With MS-PBEl, we obtain for silver at the copper position in Al3CuNiPt (P3m1) (site fraction 1/6) a D(E) averaged from about 0.4 eV below to about 0.4 eV above EF of 0.269 states/eV per atom.
With DFT-LDA, we obtain for Ga4Te2SeS (Pm) a ΔH_mix relative to Ga2TeS (P2/m) and Ga2TeSe (P2/m) of 2.529 meV per atom.
With DFT (r2SCAN), we obtain for a neutral aluminum-on-silicon antisite defect in Al3Ca4Si (Pmm2) (32 atoms per supercell) an average outward breathing displacement of the defect's nearest neighbours of 0.037 Å and a maximum host-atom displacement of 0.084 Å.
With DFT (r2SCAN), we obtain for the (010) surface of SrNiF4 (Cmc21) (14.3 Å film) (remark: not the ground state) an ionization potential of 6.20 eV.
Calculations on Te substituting for Se (site 1 of 2) in Pd3Se4 (R-3m) (1 in 16) with rev-vdW-DF2 (remark: doubtful: it includes the strain energy of another functional's geometry) yield an energy of substitution of 0.08 eV.
With DFT (PBEsol), we obtain for a (110) thin film of InAg2Y (around 10 angstroms thick, outermost silver swapped out for gold) an average nearest-neighbour interatomic distance of 2.912 Å, a geometric thickness (center to center of the outermost atoms) of 7.641 Å and a nearest-neighbour distance from a substitution site to the rest of the slab of 2.889 Å.
With HISS, we obtain for aluminum at the zinc position (site 2 of 2) in ordered Mg0.2Zn0.8Rh (P4/mmm) (site fraction 1/16) (remark: doubtful: the average over energy may be far from the value at the Fermi level itself, and can even change the other way) a D(E) averaged from about 0.4 eV below to about 0.4 eV above EF of 0.314 states/eV per atom.
With DFT (PBEsol), we obtain for a neutral cobalt-site vacancy (next to 1 Pd and 6 Te) in NiPdCo2Te6 (R3) (30 atoms per supercell) an average outward breathing displacement of the defect's nearest neighbours of -0.031 Å and a maximum host-atom displacement of 0.119 Å.
With DFT (PBEsol), we obtain for Ag3Sr7 (P63mc) a D(E) averaged from about 0.4 eV below to about 0.4 eV above EF of 0.872 states/eV per atom.
Calculations on copper at the palladium position in Ag3PdHf2 (P4mm) (site fraction 1/4) with PET-OMat-S (machine-learned potential) yield an energy of substitution of 1.39 eV.
With DFT (r2SCAN), we obtain for Mn4UP2 (P42/mnm) a volume of 12.6 Å³ per atom.
Calculations on MnFe4Ni5 (P4/m) with BLYP yield a magnetization M of 1.71 μB per atom.
Calculations on a (110) thin film of In5AgMg4 (~9 Å thick) with DFT-LDA yield an electron work function of 4.24 eV.
Calculations on carbon at the nitrogen position (site 2 of 2) in Ga6N2PAs3 (P1) (site fraction 1/4) with DFT (PBEsol) yield an energy of substitution of 1.57 eV.
With MGGAC, we obtain for a neutral indium-site vacancy (site 1 of 3) in GaIn5N6 (R3) (24 atoms per supercell) a total spin magnetic moment of the cell of 3.01 μ_B and a maximum spin magnetic moment on a single atom of 0.605 μ_B.
With PET-OMat-S (machine-learned potential), we obtain for Sn2Nb2ZrHf (I4mm) a G_Hill of 37.55 GPa, an aggregate Young's modulus Y (VRH) of 102.2 GPa, a c11 of 141.4 GPa, a c12 of 123.2 GPa, a c13 of 89.04 GPa and a c33 of 229.7 GPa.
With mBEEF, we obtain for the (110) surface of MoPt2SiGe2 (Pmc21) (9.9 Å film) (remark: doubtful: it includes the strain energy of another functional's geometry) a γ_surf of 1.77 J m⁻².
With DFT (r2SCAN), we obtain for a (11-20) slab of VKSe2 (P63/mmc) (3.5 Å thick film) (remark: doubtful: the cells may differ in a second way, such as a distortion that only some of them made, so their differences needn't come from the stated change) a γ_surf of 0.21 J m⁻².
With DFT (r2SCAN), we obtain for a (110) slab of TmVO4 (thulium vanadate) (I41/amd) (7.5 Å thick film) (remark: doubtful: the cell isn't fully relaxed) an electron affinity of 6.23 eV.
With HSEsol, we obtain for cobalt at the palladium position in L12 Cu3Pd (Pm-3m) (site fraction 1/8) (remark: doubtful) a total spin magnetic moment of the cell of 2.015 μ_B.
Calculations on a (11-20) slab of Sn2Pd4MgSr (R-3m) (4.5 Å thick film) with hybrid DFT (HSE06) (remark: doubtful: it includes the strain energy of another functional's geometry) yield a γ_surf of 0.88 J m⁻².
With PET-OMat-S (machine-learned potential), we obtain for tantalum at the titanium position (next to 6 Ge) in Ti3SiGe2 (P63/mmc) (site fraction 1/18) an energy of substitution of 0.79 eV.
Calculations on a neutral nickel-site vacancy (site 2 of 3) in Ni5Ba6O15 (R32) (26 atoms per supercell) with CAM-B3LYP yield a total spin magnetic moment of the cell of 2 μ_B.
Calculations on a (001) slab of Sr2SiO4 (strontium orthosilicate) (Fddd) (12.9 Å thick film) with mTASK yield an ionization potential of 5.65 eV.